Within HSE06 with spin–orbit coupling, Si0.09375Ge0.90625/Ge on Ge(001) is found to have a conduction-band edge of Ge above that of Si0.09375Ge0.90625 of -0.000428 eV, a valence-band edge of Si0.09375Ge0.90625 above that of Ge of -0.0603 eV, a calculated band gap of Si0.09375Ge0.90625 of 0.776 eV and a calculated band gap of Ge of 0.716 eV.

the junction between Ge and SiGe (62.5% Ge) (substrate: Si(001)) was studied in HSE06 with spin–orbit coupling, where its conduction-band edge of Si0.375Ge0.625 above that of Ge equals -0.169 eV, its valence-band edge of Ge above that of Si0.375Ge0.625 equals 0.406 eV, its calculated band gap of Ge equals 0.455 eV and its calculated band gap of Si0.375Ge0.625 equals 0.693 eV.